- NaH3N3C3O3Cl (R3m), -2.25% biaxial strain in the (0001) plane: DFT-LDA mean atomic volume 12 Å³ per atom
- cubic CoZn (Pm-3m, No. 221): AM05 D(E) averaged from about 0.2 eV below to about 0.2 eV above E_F 1.449 states/eV per atom, mean Fermi velocity ⟨v_F⟩ 2.107 10⁵ m/s, electron spin polarization in an energy window around E_F -79.18 %, Voigt–Reuss–Hill shear modulus 84.73 GPa, VRH Young's modulus 223.3 GPa, single-crystal elastic constant C11 242.1 GPa
- trigonal Rb2KCl3 (P-3m1, No. 164): r2SCAN+D3(BJ) (remark: doubtful: it includes the strain energy of another functional's geometry) heat of formation -2.3 eV atom⁻¹
- triclinic Zn4SeS3F4 (P1, No. 1): r2SCAN+D3(BJ) lowest Γ-point phonon frequency excluding acoustic modes (imaginary reported as negative) 28.86 cm⁻¹, average high-frequency dielectric constant 3.501, n_∞ (orientational average) 1.871
- CdSnO3 (P21/m): DFT (PBEsol) Voigt–Reuss–Hill shear modulus 31.82 GPa, VRH Young's modulus 87.00 GPa, ν_VRH 0.367, polycrystalline longitudinal sound velocity 4.951 km s⁻¹, shear sound speed (polycrystalline) 2.270 km s⁻¹ [measured: CdSnO3 (perovskite structure, Pnma): longitudinal speed of sound 6.33 km/s (polycrystal), transverse speed of sound 3.38 km/s (polycrystal)]
- Sn3InO (Pm-3m), +2% biaxial strain in the (001) plane: DFT (PBEsol) D(E) averaged from about 0.2 eV below to about 0.2 eV above E_F 0.397 states/eV per atom, energy relative to the unstrained structure 6.322 meV atom⁻¹, average in-plane stress (tensile positive) 2.170 GPa
- cubic MnTiF6 (Fm-3m, No. 225), -2% uniaxial strain along [111]: LAK net magnetization 0.6 μB per atom
- rhombohedral ordered SnPbS0.5Se1.5 (R3m, No. 160): AM05 (remark: doubtful: the gap is so narrow that the bands may be inverted) hole effective mass (harmonic mean over directions) 0.273 m0
- tetragonal Hf2MoNi (P4/mmm, No. 123), on the lattice of Hf2MoPd: MACE-MPA-0 (machine-learned potential) (remark: without LO-TO splitting) highest Γ-point phonon frequency 189 cm⁻¹
- CsYCdBr6 (P312): DFT (r2SCAN) lowest Γ-point phonon frequency excluding acoustic modes (imaginary reported as negative) 31.32 cm⁻¹, average high-frequency dielectric constant 2.823, n_∞ (orientational average) 1.680, Δn (n_e − n_o) -0.117
- tetragonal ordered In0.75Al0.25P (I-42m, No. 121), -1.6% biaxial strain in the (100) plane: DFT (r2SCAN) (remark: without LO-TO splitting) highest Γ-point phonon frequency 424 cm⁻¹
- monoclinic BeCdZn2S4 (Cm, No. 8): DFT (PBEsol) heat of formation -0.8 eV atom⁻¹
- TiPdGe (P-62m): SevenNet-0 (machine-learned potential) (remark: without LO-TO splitting) highest Γ-point phonon frequency 237 cm⁻¹
- trigonal KYSe2 (P-3m1, No. 164): DD-r2SCANH theoretical direct band gap 4.197 eV
- cubic Rh7Ga (Fm-3m, No. 225), +1.6% uniaxial strain along [001]: DFT (r2SCAN) theoretical density 11.90 g/cc, mean nearest-neighbour (NN) spacing 2.673 Å, shortest bond length from Rh to its first coordination sphere 2.673 Å, longest Rh bond length in the first coordination shell 2.701 Å, avg. transverse strain ε_T -0.518 %
- trigonal MoCl6 (P-31m, No. 162): HSE06+D3 mean atomic volume 27 Å³ per atom
- MgZn2SSe2 (Imm2): DFT (r2SCAN) heat of formation -1.1 eV atom⁻¹
- rhombohedral Sc2Ru3Ni (R-3m, No. 166): DFT (PBEsol) heat of formation -0.4 eV atom⁻¹
- TlPF6 (R-3m), +1.6% biaxial strain in the (0001) plane, other dimensions held: DFT (r2SCAN) (remark: without LO-TO splitting) highest Γ-point phonon frequency 796 cm⁻¹
- Hf3ZrO (Pm-3m): vdW-DF3-opt1 mean atomic volume 18 Å³ per atom
- trigonal AsSeCl (P3m1, No. 156): RPA@r2SCAN (remark: doubtful: it includes the strain energy of another functional's geometry) heat of formation -0.4 eV atom⁻¹
- trigonal MgTiTeO6 (P312, No. 149): r2SCAN+D3(BJ) lowest Γ-point phonon frequency excluding acoustic modes (imaginary reported as negative) 89.47 cm⁻¹, average high-frequency dielectric constant 4.206, n_∞ (orientational average) 2.051, Δn (n_e − n_o) -0.365
- hexagonal ordered SrHgP0.5As0.5 (P-6m2, No. 187): DFT (PBEsol) lowest Γ-point phonon frequency excluding acoustic modes (imaginary reported as negative) 28.55 cm⁻¹
- AuCu (Pmmn): PET-OMAD-S (machine-learned potential) Voigt–Reuss–Hill shear modulus 30.53 GPa, VRH Young's modulus 85.94 GPa, ν_VRH 0.408, polycrystalline longitudinal sound velocity 3.597 km s⁻¹, shear sound speed (polycrystalline) 1.421 km s⁻¹, θ_D^el 197.5 K [measured: AuCu (fcc, Fm-3m): Young's modulus 102.97 GPa (polycrystal)]